DFT results

compound & symmetry & case & functional & remark & average volume per atom [Å3/atom] \\
\hline
ordered W0.25Mo0.75S2 & P-6m2, no. 187 & -1% equibiaxial strain in (0001) & GFN1-xTB (tight binding) & doubtful: it relaxed to a cell whose proportions differ from the given one's by over 8% & 17.3 \\
β-lithium aluminide & Fd-3m, no. 227 & at 8 GPa & PET-MAD-S 1.6 (machine-learned potential) & - & 13.8 \\
rock-salt calcium selenide & - & - & DFT-LDA & - & 24.4 \\
PtPdSi2 & Cc, no. 9 & +2% equibiaxial strain in (010) & MACE-MPA-0 (machine-learned potential) & - & 15.3 \\
Sn3SSe2 & Immm & - & LAK & - & 28.5 \\
Ti3VC2N2 & R-3m & - & PET-OMAD-S (machine-learned potential) & - & 9.3 \\
InSe & P63/mmc & - & GGA-PBE & - & 26.2 \\
Pb3Mg2S3Se2 & R3m & - & GGA-PBE & - & 24.4 \\
TaSiC2 & P63mc & - & MACE-MPA-0 (machine-learned potential) & - & 12.5 \\
HfTiVN3 & I4mm, no. 107 & +2.4% equibiaxial strain in (001) & GGA-PBEsol & - & 10.3 \\
Ga4NAs3 & R3m, no. 160 & - & GGA-PBE & - & 20.7 \\
ordered InP0.8Sb0.2 & Imm2, no. 44 & - & PET-MAD-S 1.6 (machine-learned potential) & - & 27.3 \\